{"formula": "c-indium sesquioxide", "case": "Mg–Mo defect pair (Mg_In–Mo_In), charge +1, spin 1/2, on the In site with 6 O at a mean 2.18 Å and the In site with 6 O at a mean 2.19 Å, about C1 symmetry, nucleus: O with 1 Mo at 1.94 Å and 3 In at 2.29 to 2.32 Å, 1.94 Å from the atom with the most spin", "xc": "r2SCAN on HSE06 geometries", "quadrupole coupling eQVzz/h of ¹⁷O [MHz]": 2.66, "net spin on the atom (in its Voronoi cell) [electrons]": 0.049}
{"formula": "bare Si(111), with adatoms and rest atoms (2×2)", "case": "S atom (in SH; bonded to H, and to Si of the surface) of reacted H2S (split into SH (on Si) and H (on Si)), coverage 0.65 per nm²", "xc": "r2SCAN on r2SCAN+rVV10 geometries", "remark": "the real surface's full reconstruction is left out; other products may be lower", "Bader charge of S (ground state) [e]": -0.64, "Bader charge of S (with the core hole, counting its charge) [e]": -0.38, "adsorbate's gain of Bader electrons with the core hole (which overstates the charge transfer)": 0.33}
{"formula": "antipolar orthorhombic (Pbca) HfO2 doped with 12.5 cat.% Sc, charge-compensated by oxygen vacancies on 3.12% of the O sites", "case": "clamped to the polar phase's (001) plane at -2% biaxial strain, in its own lowest orientation, one quasi-random Hf28Sc4O62 cell", "xc": "HSE06 on r2SCAN+rVV10 geometries", "remark": "not checked against measurements", "calculated band gap (counting any defect levels) [eV]": 5.36}
{"formula": "GaAlAs2 (P-4m2) with Si on 3.12% of the Ga sites (3.4×10²⁰ cm⁻³)", "case": "ordered alloy, periodic array of neutral dopants, at the undoped r2SCAN lattice, no spin-orbit coupling", "xc": "LAK on r2SCAN geometries", "remark": "not checked against measurements", "dopant scattering potential for electrons (rms matrix element times cell volume, between states 1.11 Å⁻¹ apart and 0.00 eV from the band edge) [eV Å³]": 160}
{"formula": "beta-gallia", "sg": "#12", "case": "Mo at the Ga position (Mo_Ga), on the Ga site with 4 O neighbours at a mean 1.84 Å, net spin 0 μB at charge +3 and 1 μB at charge +2, in a metastable form at charge +2", "xc": "HSE06", "remark": "such values missed their lab check", "relaxation energy (charge +3, from the geometry of charge +2) [eV]": 1.25, "Huang Rhys factor (charge +3, from the geometry of charge +2)": 37, "effective phonon energy (charge +3, along the +3/+2 configuration coordinate) [meV]": 29, "relaxation energy (charge +2, from the geometry of charge +3) [eV]": 1.26, "Huang Rhys factor (charge +2, from the geometry of charge +3)": 36, "effective phonon energy (charge +2, along the +3/+2 configuration coordinate) [meV]": 30}
{"formula": "ScAl", "sg": "Pm-3m", "case": "Mg on Sc's site, rich limits set by the pure elements or spontaneous vacancies, ignoring other compounds", "xc": "PBEsol on r2SCAN geometries", "remark": "not checked against measurements", "solution energy (Sc-rich, Mg from bulk Mg) [eV]": 0.89, "solution energy (Al-rich, Mg from bulk Mg) [eV]": -0.05}
{"formula": "ruthenium metal (Ru)", "sg": "#194", "case": "interstitial H paired with interstitial N, 96-site supercell, 2.75 Å apart, sharing 2 host neighbours, H beside 6 Ru, N beside 6 Ru", "xc": "r²SCAN", "change in the relaxation volume on pairing [Å³]": -0.1, "largest displacement of a host atom [Å]": 0.12, "Bader charge of H [e]": -0.20, "shortest H-Ru distance [Å]": 1.91, "Bader charge of N [e]": -1.09, "shortest N-Ru distance [Å]": 2.00}
{"formula": "β-Si3N4(0001) with 6.0 NH2/nm² and 6.0 NH/nm²", "case": "band of the wag of NH2 bonded to Hf and Si (the 3rd highest in wavenumber of 3 such; one mode per cell) at the reacting site after the step N-HfCl3* + N2H4 → N-HfCl2(NHNH2)* + HCl (earlier: HfCl4 binds at N-H and loses Cl as HCl), 1.5 nm² cell", "xc": "GGA-PBEsol", "remark": "not checked against measurements; the product may have lower forms; less sure, as it couples to atoms that were held; rough, from few k-points", "infrared intensity (per cell, summed over both in-plane directions) [km/mol]": 130}